## Pd_4/α-cristobalite SiO2(101) with 4.9 single Si–OH groups per nm², lowest form found, unreacted with the surface
r2SCAN+rVV10 results
remark: this method missed its lab check; may include a change of the surface itself; this method wrongly makes the bulk metal magnetic
excess energy per atom relative to the bulk metal: 2.12 eV

## Ru_2/m-HfO2(-111) (clean surface), lowest form found, unreacted with the surface
r2SCAN+rVV10 results
remark: this method missed its lab check
excess energy per atom relative to the bulk metal: 3.27 eV
E_bind per atom, free-atom reference (positive = stable): 3.40 eV

## Pt_2 on Si(111) terminated with 1 ML CH3, counted as one CH3 per top Si atom, lowest form found, unreacted with the surface
GGA-PBEsol results
remark: the same calculation in r2SCAN+rVV10 missed its lab check; rests on an intact structure that is metastable against reacting with the surface
excess energy per atom relative to the bulk metal: 3.76 eV

## Ir4 cluster on freestanding monolayer MoS2 with one in 16 top S atoms missing, lowest form found, unreacted with the surface
GGA-PBEsol results
remark: the same calculation in r2SCAN+rVV10 missed its lab check
excess energy per atom relative to the bulk metal: 2.01 eV
E_bind per atom, free-atom reference (positive = stable): 6.36 eV

## clean Ti-terminated TiN(111) surface with an adsorbed Al_3 cluster, lowest form found, unreacted with the surface
RPBE results
remark: the same calculation in r2SCAN+rVV10 missed its lab check; the slab's magnetism may be an artefact
excess energy per atom relative to the bulk metal: -0.46 eV
E_bind per atom, free-atom reference (positive = stable): 3.62 eV